DFT results

Cd3GeI8 in #166 (+0.5% biaxial strain in the (0001) plane) was studied in HSE06 hybrid DFT, where its calculated band-gap energy equals 2.49 eV. KIrS2 in #156 was studied in HSE06 hybrid DFT, where its calculated band-gap energy equals 2.15 eV. Within HSE06 hybrid DFT, La6As2SbBi3 in C2/m (at 6 GPa) is found to have a calculated band-gap energy of 0.00 eV. VAu5 in #10 (+1.5% biaxial strain in the (001) plane, other dimensions held) was studied in r2SCAN meta-GGA, where its calculated band-gap energy equals 0.00 eV. GaB3N4 in #215 was studied in HSE06 hybrid DFT, where its calculated band-gap energy equals 5.00 eV. Within GLLB-SC, boron nitride in #42 (+3.6% shear strain between [001] and [010]) is found to have a calculated band-gap energy of 6.11 eV. In the lab, unstrained BN (hexagonal, P63/mmc) shows a band gap of 6.4 eV (approximate). POF in #33 was studied in HSE06+D3(BJ), where its calculated band-gap energy equals 4.89 eV. PbZn3SSe3 in #8 (on the lattice of HgZn3SSe3) was studied in HSE06 hybrid DFT, where its calculated band-gap energy equals 1.40 eV.